First-principles data

wurtzite aluminium antimonide by PBEsol => calculated energy band gap 0.95 eV [observed: AlSb (F-43m): band gap 1.63 eV (300 K, bulk)]
Zr2SSe2Te (P3m1), on the lattice of Sn2SSe2Te by r²SCAN+SOC => calculated energy band gap 0.00 eV
Ta$_5$Co (Cmmm, #65) by PBEsol+DMFT => calculated energy band gap 0.00 eV
ZnCu2SiS4 (Pmn21) by PBEsol => calculated energy band gap 1.36 eV [observed: band gap 3.04 eV (orthorhombic, wurtzite-derived)]